DFT results

| crystal | symmetry | system | method | theoretical electronic band gap [eV] |
|---|---|---|---|---|
| Cu2HgPbS4 | I-42m | at 2 GPa | PBEsol | 0.00 |